Computed values

nickel gallium silicide (Ni<sub>6</sub>GaSi) (#123)
functional: r2SCAN
width of hyperbolic range: 0.00 eV
mean interband ε2 from 800 to 2500 nm: 64

calcium rhodium iridium boride (Ca<sub>2</sub>Rh<sub>3</sub>Ir<sub>2</sub>B<sub>4</sub>) (#69)
functional: r2SCAN
width of hyperbolic range: 0.00 eV
mean interband ε2 from 800 to 2500 nm: 20

Sr2CaZn6 (P6/mmm)
functional: r2SCAN
width of hyperbolic range: 0.00 eV
mean interband ε2 from 800 to 2500 nm: 19

Ti3CuC (Cmcm)
functional: r2SCAN
width of hyperbolic range: 0.00 eV
mean interband ε2 from 800 to 2500 nm: 39